Computed values

* trigonal Sc3PS2 in P-3m1, #164: DFT-r2SCAN ρλ figure of merit along the worst transport axis 11.8 ×10⁻¹⁶ Ω m²
* hexagonal Au2Ga2Al in P63/mmc, #194: DFT-r2SCAN ρλ figure of merit along the worst transport axis 23.9 ×10⁻¹⁶ Ω m²
* tetragonal YGa2 in I41/amd, #141: DFT-r2SCAN ρλ figure of merit along the worst transport axis 15.0 ×10⁻¹⁶ Ω m²
* orthorhombic MnFe4 in Fmmm, #69: DFT-r2SCAN ρλ figure of merit along the worst transport axis 73.9 ×10⁻¹⁶ Ω m²
* orthorhombic Sr3Rh3Zn in Cmcm, #63: DFT-r2SCAN ρλ figure of merit along the worst transport axis 51.4 ×10⁻¹⁶ Ω m²
* orthorhombic LaPd2CuGa2 in Cmmm, #65: DFT-r2SCAN ρλ figure of merit along the worst transport axis 16.9 ×10⁻¹⁶ Ω m²
* Ba6Se3SCl2 in C2/m: r2SCAN+rVV10 ρλ figure of merit along the worst transport axis 34.1 ×10⁻¹⁶ Ω m²
* monoclinic MnSbSe4 in C2/m, #12: r2SCAN+rVV10 ρλ figure of merit along the worst transport axis 217 ×10⁻¹⁶ Ω m²
* orthorhombic LaNiCu2Ga in Imm2, #44: DFT-r2SCAN ρλ figure of merit along the worst transport axis 29.3 ×10⁻¹⁶ Ω m²
* Mg2Pd4InSb in R-3m: DFT-r2SCAN ρλ figure of merit along the worst transport axis 13.0 ×10⁻¹⁶ Ω m²
* BiMgPtO6 in P42nm: DFT-r2SCAN ρλ figure of merit along the worst transport axis 456 ×10⁻¹⁶ Ω m²
* tetragonal Hf2ZrInN in P4/mmm, #123: DFT-r2SCAN ρλ figure of merit along the worst transport axis 38.1 ×10⁻¹⁶ Ω m²